According to DD-r2SCANH, BaCa2F6 (#71) has a theoretical minimum vertical band gap of 12.10 eV.